Formula, Symmetry, Functional, Heat of formation [eV/atom]
monoclinic Y3Ga2InN6, C2/m, HSE06 hybrid DFT, -0.77